Crystal & Space group & System & Functional & Remark & Result & lab value \\
\hline
Al$_2$TeSe & No. 160 & - & rev-vdW-DF2 & - & energy of formation -0.60 eV/atom & - \\
rock-salt LiCl & Fm-3m & -2% uniaxial strain along [111] & rSCAN & - & calculated smallest direct gap 7.072 eV & unstrained LiCl (Fm-3m): band gap 9.33 eV \\
In$_3$B$_4$N$_7$ & No. 8 & at 2 GPa & r2SCAN+rVV10 & - & calculated smallest direct gap 2.609 eV & - \\
smithsonite (ZnCO$_3$) & - & at 20 GPa & GGA-PBE & - & calculated band gap 3.91 eV & - \\
NiF$_2$ (nickel fluoride) & No. 136 & at the lattice parameters of MnF$_2$ & GGA-PBEsol & - & mean distance to the nearest neighbour 2.098 Å; mean distance from the Ni site to its 6 nearest neighbours 2.106 Å & - \\
WMoSe2Te2 & P3m1 & +1.5% uniaxial strain along [11-20], other dimensions held & RPBE & - & hole mass (harmonic mean over directions) 1.073 m_e & - \\
ScBN$_2$ & No. 187 & at the lattice parameters of AlBN$_2$ & rev-vdW-DF2 & doubtful & density of states within about 0.4 eV of the Fermi level 0.340 states/eV per atom & - \\
AuAlCl$_4$ (gold aluminum chloride) & No. 166 & - & DFT-LDA & - & energy of formation -0.80 eV/atom & - \\